Calculated properties

Formula	Space group	Method	Remark	Intrinsic (phonon-limited) resistivity ρ at 295 K [μΩ cm]	Intrinsic (phonon-limited) resistivity ρ at 373 K [μΩ cm]	Intrinsic (phonon-limited) resistivity ρ at 673 K [μΩ cm]
InIrLi2	F-43m, no. 216	RPBE + Boltzmann transport	the same calculation in r2SCAN missed its lab check	8.59	11.1	20.7